Formula  Space group  Method  V/N [Å^3/atom]
GaAl3O6  R-3  PET-OMAD-S (machine-learned potential)  9.4